PBEsol predicts that PbPd7P2 (I4/mmm, #139) (+2.4% biaxial strain in the (001) plane, other dimensions held) has an energy relative to the unstrained cell of 20.96 meV/atom and a mean in-plane stress, positive in tension of 8.428 GPa. PET-OMAD-S (machine-learned potential) gives LaPtPb2Si (I4mm) (-2.4% uniaxial strain along [110]) an energy relative to the unstrained cell of 2.642 meV/atom and a uniaxial stress, positive in tension of -1.559 GPa. PBEsol gives calcium metavanadate (CaV2O6) (C2/m, #12) (-1.2% biaxial strain in the (001) plane) an energy relative to the unstrained cell of 1.373 meV/atom and a mean in-plane stress, positive in tension of -1.050 GPa. rev-vdW-DF2 predicts that ordered Sb2Se1.25S0.25Te1.5 (Cm, #8) (+1.5% uniaxial strain along [100]) has an energy relative to the unstrained cell of 0.550 meV/atom and a uniaxial stress, positive in tension of 0.412 GPa. PET-OMat-S (machine-learned potential) gives Ga4NP2As (Cm, #8) (-3% uniaxial strain along [001]) an energy relative to the unstrained cell of 7.426 meV/atom and a uniaxial stress, positive in tension of -4.097 GPa. LDA gives β-cristobalite silicon(IV) oxide (I-42d, #122) (+2.4% biaxial strain in the (100) plane, other dimensions held) an energy relative to the unstrained cell of 4.985 meV/atom and a mean in-plane stress, positive in tension of 2.489 GPa. PET-OMat-S (machine-learned potential) gives Ni4CoSi10 (C2/m, #12) (-3% uniaxial strain along [001], other dimensions held) an energy relative to the unstrained cell of 8.629 meV/atom and a uniaxial stress, positive in tension of -7.322 GPa. r²SCAN predicts that In3Ga3P2Sb4 (Cm, #8) (-3% biaxial strain in the (001) plane) has an energy relative to the unstrained cell of 20.11 meV/atom and a mean in-plane stress, positive in tension of -3.867 GPa. PBEsol predicts that ordered Ga0.25Al0.75P0.5Sb0.5 (Cm, #8) (+1% biaxial strain in the (001) plane) has an energy relative to the unstrained cell of 1.794 meV/atom and a mean in-plane stress, positive in tension of 1.166 GPa. PBEsol gives BiInCs2I6 (Fm-3m, #225) (-1.5% biaxial strain in the (111) plane) an energy relative to the unstrained cell of 1.033 meV/atom and a mean in-plane stress, positive in tension of -0.214 GPa. WC gives potassium metatantalate (KTaO3) (Pm-3m, #221) (+2% biaxial strain in the (110) plane) an energy relative to the unstrained cell of 12.22 meV/atom and a mean in-plane stress, positive in tension of 7.451 GPa. rev-vdW-DF2 predicts that Bi4As2Se3 (P-3m1, #164) (+0.75% uniaxial strain along [1-100]) has an energy relative to the unstrained cell of 0.349 meV/atom and a uniaxial stress, positive in tension of 0.541 GPa. MACE-MPA-0 (machine-learned potential) gives Pd5MnSi (P4/mmm, #123) (+2.4% biaxial strain in the (001) plane) an energy relative to the unstrained cell of 11.36 meV/atom and a mean in-plane stress, positive in tension of 4.686 GPa. PBEsol gives epsilon-titanium(II) oxide (+1.5% biaxial strain in the (0001) plane, other dimensions held) an energy relative to the unstrained cell of 7.654 meV/atom and a mean in-plane stress, positive in tension of 7.831 GPa. PBEsol predicts that FeAlSn (I4mm) (+2.25% biaxial strain in the (001) plane, other dimensions held) (remark: doubtful) has an energy relative to the unstrained cell of 12.48 meV/atom. LDA gives ordered Pb2SnSe2.5Te0.5 (P3m1, #156) (+3.6% shear strain between [1-100] and [11-20]) an energy relative to the unstrained cell of 4.021 meV/atom and a shear stress of 1.249 GPa. PBEsol gives Cr3Mo2C2 (C2/m, #12) (+2.4% uniaxial strain along [100], other dimensions held) an energy relative to the unstrained cell of 8.164 meV/atom and a uniaxial stress, positive in tension of 10.35 GPa. PBEsol predicts that Au5Cr (Cmmm, #65) (-3.6% uniaxial strain along [010], other dimensions held) (remark: doubtful) has an energy relative to the unstrained cell of 14.15 meV/atom. MACE-MPA-0 (machine-learned potential) gives La2Fe17 (R-3m) (-1% biaxial strain in the (0001) plane) an energy relative to the unstrained cell of 1.751 meV/atom and a mean in-plane stress, positive in tension of -1.978 GPa. vdW-DF2 predicts that Sn2Pb3Se5 (I4/mmm, #139) (-0.5% biaxial strain in the (001) plane) has an energy relative to the unstrained cell of 0.573 meV/atom and a mean in-plane stress, positive in tension of -0.546 GPa. PET-OMAD-S (machine-learned potential) predicts that Y4Ba3O9 (R3, #146) (+1% biaxial strain in the (10-10) plane) has an energy relative to the unstrained cell of 1.927 meV/atom and a mean in-plane stress, positive in tension of 1.841 GPa. PET-OMat-S (machine-learned potential) predicts that AlCu5Ni6 (Immm, #71) (-1% uniaxial strain along [010]) has an energy relative to the unstrained cell of 0.225 meV/atom and a uniaxial stress, positive in tension of -0.597 GPa. PET-OMAD-S (machine-learned potential) gives WC-type zirconium monotelluride (+1.2% uniaxial strain along [11-20]) an energy relative to the unstrained cell of 1.118 meV/atom and a uniaxial stress, positive in tension of 1.264 GPa. PET-MAD-S 1.6 (machine-learned potential) gives HfNb2MoC4 (C2/m) (+0.75% uniaxial strain along [001]) an energy relative to the unstrained cell of 0.628 meV/atom and a uniaxial stress, positive in tension of 2.377 GPa. r²SCAN predicts that In5Cu2Ag (Cm, #8) (-1.6% biaxial strain in the (001) plane) has an energy relative to the unstrained cell of 2.408 meV/atom and a mean in-plane stress, positive in tension of -0.834 GPa. PBEsol predicts that ZrPtAl (P-62m) (-3% uniaxial strain along [1-100], other dimensions held) has an energy relative to the unstrained cell of 12.66 meV/atom and a uniaxial stress, positive in tension of -7.760 GPa. PET-OMAD-S+D3(BJ) (machine-learned potential) predicts that TaNbI6Br2 (C2) (+1.5% uniaxial strain along [010]) has an energy relative to the unstrained cell of 1.428 meV/atom and a uniaxial stress, positive in tension of 0.999 GPa. SevenNet-l3i5 (machine-learned potential) gives CrNa3H6 (C2/m, #12) (-1.5% biaxial strain in the (001) plane) an energy relative to the unstrained cell of 0.817 meV/atom and a mean in-plane stress, positive in tension of -0.764 GPa. PET-OMat-S (machine-learned potential) predicts that HfPd2In (P4/mmm) (+1.5% uniaxial strain along [100]) has an energy relative to the unstrained cell of 0.853 meV/atom and a uniaxial stress, positive in tension of 0.947 GPa. PET-OMat-S (machine-learned potential) gives HfSi5N8 (I-4, #82) (+1% biaxial strain in the (001) plane) an energy relative to the unstrained cell of 1.904 meV/atom and a mean in-plane stress, positive in tension of 2.822 GPa. MACE-MPA-0 (machine-learned potential) gives IrFe3 (P6_3/mmc, #194) (+3% biaxial strain in the (0001) plane) an energy relative to the unstrained cell of 12.46 meV/atom and a mean in-plane stress, positive in tension of 5.309 GPa. SevenNet-l3i5 (machine-learned potential) gives Ni2Pt2Pd3Fe3 (Pm, #6) (+5.4% shear strain between [100] and [010]) an energy relative to the unstrained cell of 6.554 meV/atom and a shear stress of 2.801 GPa.